DFT results

## InAl3P2As2 (space group Pm), neutral interstitial phosphorus (P_i), 32-atom supercell, referenced to the pure elements
r²SCAN results
defect formation energy: 2.73 eV